DFT (r2SCAN) run on hafnium mononitride (HfN) (No. 225), platinum replacing hafnium (remark: not checked against measurements) finished: solution energy (against bulk Pt and bulk Hf) = 4.62 eV
DD-PBE0 on r²SCAN geometries run on interstitial Bi in amorphous Si3N4, defect charge +1, E_F at mid-gap, mean over cells (lowest-energy site in each) (remark: not checked against measurements; a learned potential made the glass; the guest binds to a flaw of the glass in some cells) finished: solution energy (against a free Bi atom) = 1.30 eV
DD-PBE0 on r²SCAN geometries run on interstitial Ru in amorphous HfAl2O5, defect charge -1, E_F at mid-gap, mean over cells (lowest-energy site in each) (remark: not checked against measurements; a learned potential made the glass; the glass settled further in some cells) finished: solution energy (against a free Ru atom) = -0.37 eV
RPBE on r²SCAN geometries run on interstitial B in amorphous TiN, atom relaxed after insertion at the largest voids, unweighted mean over sites (remark: not checked against measurements; a learned potential made the glass) finished: solution energy (against bulk B) = 0.48 eV
DFT (r2SCAN) run on iridium (Ir) (No. 225), helium in an interstitial position, He dissolved from He gas into its most stable position, adjacent to 4 Ir (remark: not checked against measurements) finished: solution energy (without zero-point energy) = 6.65 eV, solution energy (with zero-point energy) = 6.76 eV
DFT (r2SCAN) run on RuAl (Pm-3m), Li on Al's site (remark: not checked against measurements) finished: solution energy (against bulk Li and bulk Al) = 2.72 eV
DFT (r2SCAN) run on an extra Au atom in amorphous TiN, relaxed from the largest voids, mean over sites (remark: not checked against measurements; a learned potential made the glass; the glass settled further at some sites) finished: solution energy (against bulk Au) = 1.35 eV
RPBE on r²SCAN geometries run on Ti2N (P42/mnm), Mo on Ti's site (remark: not checked against measurements) finished: solution energy (against bulk Mo and bulk Ti) = 1.24 eV
rev-vdW-DF2 on r²SCAN+rVV10 geometries run on densified glassy SiO2, one CO molecule, most stable site in a single supercell, center 2.85 Å from the nearest unperturbed host atom, shortest guest–host distance d(C–O) = 2.77 Å (remark: not checked against measurements; the glass is a bond-switching model) finished: solution energy (from the free gas, negative if bound) = -0.10 eV
r²SCAN+rVV10 on r²SCAN geometries run on an extra Co atom in organosilicate glass (SiCOH) with one methyl group to each Si, charge -1, Fermi level at mid-gap, mean over cells' lowest sites (remark: not checked against measurements; the glass is a bond-switching model) finished: solution energy (against bulk Co) = 4.95 eV, solution energy (against a free Co atom) = 0.06 eV
PBEsol on rescaled RPBE geometries run on nickel (Ni) (No. 225), oxygen in an interstitial position, ferromagnetic state, most favorable site, O–Ni coordination number 6, O from gaseous O2 (remark: the same calculation in RPBE missed its lab check on heats of solution) finished: solution energy (without zero-point energy) = 0.47 eV, solution energy (with zero-point energy from RPBE) = 0.50 eV
rev-vdW-DF2 on r²SCAN+rVV10 geometries run on amorphous-phase Si4O5N2, one Xe atom, most stable site in a single supercell, center 3.17 Å from the nearest unperturbed host atom, shortest guest–host distance d(Xe–O) = 3.25 Å (remark: not checked against measurements; a learned potential made the glass) finished: solution energy (from the free gas, negative if bound) = -0.11 eV